{"compound": "Al", "space_group": "#225", "system": "step running along the [010] direction on the (100) facet, Al atom coordinated by 6 atoms within 3.41 Å, non-reconstructed (401) vicinal with single-height steps separating terraces of width 8.0 Å", "method": "PBEsol", "z − z_bulk (z along the outward normal of the vicinal surface) [Å]": -0.14, "mean signed deviation of bond lengths from their bulk values [%]": -2.5}
{"compound": "amorphous SiO2 surface bearing 4.1 OH groups per nm²", "system": "inhibitor layer of dichlorodimethylsilane (bound by SiMe2Cl2 + H* → SiC2H6Cl* + HCl), supercell area of 1.45 nm²", "method": "rev-vdW-DF2//r²SCAN+rVV10", "remark": "r2SCAN+rVV10 missed its lab check on layers' densities and losses; one patch of a glass that a learned potential made; the slab has a lower form; this layer may not form", "coverage at saturation, defined by site exhaustion or by further molecules gaining over 0.7 eV less than the first [molecules per nm²]": 2.8}
{"compound": "β-Ga2O3", "space_group": "#12", "system": "Pt_Ga, charge-state-specific ground-state geometry", "method": "r²SCAN", "remark": "not checked against measurements", "P_min (q = -1, EF at VBM), lowest principal value of the elastic dipole tensor Pij (P > 0 for expansion) [eV]": 6.6, "P2 (principal elastic dipole components ordered P1 ≤ P2 ≤ P3, positive = expansive), q = -1, EF = E_VBM [eV]": 9.6, "largest principal elastic dipole component, q = -1, Fermi level referenced to and set at the VBM (positive sign for lattice dilation) [eV]": 17.9}
{"compound": "vacancy-compensated Ba-doped Pca2₁ ZrO2, Ba on 3.12% of cation sites and vacancies on 1.56% of O sites", "system": "ε = +3% (biaxial), (001) film, Zr31BaO63 SQS supercell, uniform P reversal, oxygen moving across the cation planes via a Pbcm structure", "method": "PBEsol", "remark": "the same calculation in r2SCAN+rVV10 missed its lab check; real films switch at far lower fields", "forward-switching intrinsic Ec, from the steepest gradient of the energy–polarization path [MV/cm]": 14.1, "intrinsic coercive field from max. dE/dP along the path, backward switching [MV/cm]": 14.1}
{"compound": "ordered Hf0.5Zr0.5O2", "space_group": "#7", "system": "Co diffusing interstitially, an ordered alloy, path: the lowest for long-range travel along one line, charge +3", "method": "PBEsol", "remark": "a change of spin could lower the barrier; a rival form or path lies close; not checked against measurements", "migration volume (positive if pressure raises the barrier) [Å^3]": 0.1}
{"compound": "H loss from cyclo[CH(O)CHCHCHCHCH]* to the surface, giving cyclo[CCHCH(O)CHCHCH]* + H*, on Ir(111)", "method": "harmonic transition-state theory on r²SCAN+rVV10//rev-vdW-DF2", "remark": "the same calculation in rev-vdW-DF2 missed its lab check on barriers", "log10(kf/s⁻¹) at 200 °C": 4.3, "log10(kf/s⁻¹) at 300 °C": 5.9, "log10(kf/s⁻¹) at 400 °C": 7.1, "log10 of the backward rate constant in site⁻¹ s⁻¹ at 300 °C and unit coverages": 8.7}
{"compound": "reaction Co(iPr-dad)2(g) + 2 SiH2I2(g) → CoSi2(s) + 2 CH3CH(CH3)NCCHNC(CH3)CH3(g) + 4 H2(g) + 4 I(g)", "system": "iPr-dad: 1,4-diisopropyl-1,4-diazabutadiene", "method": "ωB97M(2) with measured sublimation enthalpies and rev-vdW-DF2's formation energy of the solid", "remark": "the same calculation in ωB97M-V missed its lab check", "heat of reaction at 298 K (ΔH) [eV]": 9.18}
{"compound": "gas-phase reaction Si(GeH3)(NMe2)3 → Si(NMe2)3 + GeH3", "method": "CCSD(T)//PBE0-D3(BJ)", "ΔH_diss(298 K) of the bond [kJ/mol]": 315.9}